Calculated properties

When Mg2Ge2P3As (space group Pm) (P1 order with 58% unlike pairs) is calculated with PET-MAD-S 1.6 (machine-learned potential), the bulk modulus B is 59 GPa.